We ran DD-PBE0 on HSE06 geometries on a H_{i}-Al_{Hf} pair in monoclinic HfO2 [#14] (charge -1, spin 1/2, about C1 symmetry, nucleus: H with 1 O at 0.97 Å and 1 Hf at 2.56 Å, part of the defect, 2.56 Å from the atom with the most spin) (remark: this charge is never the stable one) and found that its isotropic ¹H hyperfine coupling a is 2.29 MHz, its axial ¹H hyperfine coupling b (A∥ = a + 2b) is 1.89 MHz and its net spin on the atom (in its Voronoi cell) is 0.007 electrons.

We ran HSE on the H_{i} defect in 3C-SiC [#216] (3C polytype, charge 0, spin 1/2, about Cs symmetry, nucleus: H with 1 C at 1.08 Å and 1 Si at 1.66 Å, part of the defect, 1.66 Å from the atom with the most spin) (remark: this charge is never the stable one; the cell is far too small for this state) and found that its isotropic ¹H hyperfine coupling a is -5.53 MHz, its axial ¹H hyperfine coupling b (A∥ = a + 2b) is 4.23 MHz, its net spin on the atom (in its Voronoi cell) is 0.017 electrons, its net s spin on the atom (in its PAW sphere) is -0.001 electrons and its net p spin on the atom (in its PAW sphere) is 0.003 electrons.

When a vacancy of N next to interstitial H in wurtzite GaN [P63mc] (charge +1, spin 1/2, about Cs symmetry, nucleus: H with 2 Ga at 1.79 Å, part of the defect, 2.5 Å from the atom with the most spin) is calculated with HSE (remark: this charge is never the stable one), the isotropic ¹H hyperfine coupling a is 117 MHz, the axial ¹H hyperfine coupling b (A∥ = a + 2b) is 6.56 MHz, the net spin on the atom (in its Voronoi cell) is 0.160 electrons, the net s spin on the atom (in its PAW sphere) is 0.030 electrons and the net p spin on the atom (in its PAW sphere) is 0.003 electrons.

When a H_{i}-H_{i} pair in sapphire (Al2O3) (charge -1, spin 1/2, about C1 symmetry, nucleus: H with 2 Al at 1.91 to 1.94 Å and 6 O at 2.01 to 2.05 Å, part of the defect and with the most spin) is calculated with r2SCAN on HSE06 geometries (remark: this charge is never the stable one), the isotropic ¹H hyperfine coupling a is 1437 MHz, the axial ¹H hyperfine coupling b (A∥ = a + 2b) is 8.52 MHz and the net spin on the atom (in its Voronoi cell) is 0.650 electrons.